Computed values

With PBEsol, we obtain for La2LuO3 [P-3m1, #164] an average DOS within approximately ±0.2 eV of the Fermi level of 0.453 states/eV per atom.